Formula  System  Functional  Remark  (0/-1) charge transition level above the VBM of InP [eV]
In dangling bond (backed by two P and one O) with Si in place of the In near the interface of Al2O3 on In-terminated InP(001)  0.4 Å into InP from interface 1 (cation-terminated top (001) face of InP, in contact with Al2O3)  TASK  one site in one model; one charge is only metastable; a nearby site is lower; a lower state of another sort isn't counted; the same calculation in HSE06 missed its lab check  2.71